Computed values

MS1 run on Cs4CdFeF8 (space group #65) finished: net spin moment = 0.3 μB/atom
GGA-PBEsol run on Cs2UI6 (space group P-3m1) finished: net spin moment = 0.2 μB/atom